First-principles data

hybrid DFT (HSE06) run on MgZnSe2 in P-4m2, P_{i} center, atomically ordered alloy (remark: the guest may have taken a host atom's site) finished: distance from the P atom to its nearest neighbour, Se (charge +3) = 2.27 Å